Simulation summary

LaNiP (lanthanum nickel phosphide) (P6₃/mmc, No. 194), neutral vacant Ni site (Va_Ni) / DFT (r2SCAN) / total magnetic moment change ΔM upon vacancy formation: 0.00 μB
monoclinic Sr₂ScSbO₆, neutral vacant O site (Va_O) / DFT (r2SCAN) / total magnetic moment change ΔM upon vacancy formation: 0.00 μB
ScHf₅N₅ (scandium hafnium nitride) (C2/m, No. 12), neutral vacant N site (Va_N) / DFT (r2SCAN) / total magnetic moment change ΔM upon vacancy formation: 0.00 μB
ZnHfN₂ (zinc hafnium nitride) (Pna2₁, No. 33), neutral vacant Zn site (Va_Zn) / DFT (r2SCAN) / total magnetic moment change ΔM upon vacancy formation: 2 μB
wurtzite-derived Mg₂SbN₃, neutral vacant N site (Va_N) / DFT (r2SCAN) / total magnetic moment change ΔM upon vacancy formation: 0.00 μB
V₄GaSnC₂ (vanadium gallium tin carbide) (Pmmn, No. 59), neutral vacant Ga site (Va_Ga) / DFT (r2SCAN) / total magnetic moment change ΔM upon vacancy formation: 0.00 μB
Bi₃Al₅O₁₂ (bismuth aluminum oxide) (Ia-3d, No. 230), neutral vacant O site (Va_O) / DFT (r2SCAN) / total magnetic moment change ΔM upon vacancy formation: 0.00 μB
In₃AlN₄ (indium aluminum nitride) (Pmn2₁, No. 31), neutral vacant Al site (Va_Al) / DFT (r2SCAN) (remark: unsure) / total magnetic moment change ΔM upon vacancy formation: 0.00 μB